BiBa4AsO8 (space group Cmmm, No. 65)
functional: MACE-MPA-0 (machine-learned potential)
remark: without LO-TO splitting
highest-frequency Γ mode without LO–TO splitting: 605 1/cm

CsCl-type InPd, -2% biaxial strain in the (111) plane
functional: HSE06
remark: without LO-TO splitting
highest-frequency Γ mode without LO–TO splitting: 158 1/cm

Hf3CO2 (space group Immm, No. 71)
functional: PBEsol
remark: without LO-TO splitting
highest-frequency Γ mode without LO–TO splitting: 700 1/cm

orthorhombic ZnSiN2 (space group Pna2_1, No. 33), +1% biaxial strain in the (001) plane
functional: r2SCAN+D3(BJ)
remark: without LO-TO splitting
highest-frequency Γ mode without LO–TO splitting: 946 1/cm